compound, case, functional, remark, infrared intensity per cell for polarization perpendicular to the surface [km/mol]
α-cristobalite SiO2(101) with 4.9 single silanols per nm², "band of the symmetric Mo-Cl stretch of Cl bonded to Mo (one mode per cell) at the reacting site before the step O-MoCl4* + SiH4 → O-MoHCl3* + SiH3Cl (earlier: MoCl5 binds at O-H and loses Cl as HCl), 1.6 nm² cell", rev-vdW-DF2, not checked against measurements, 14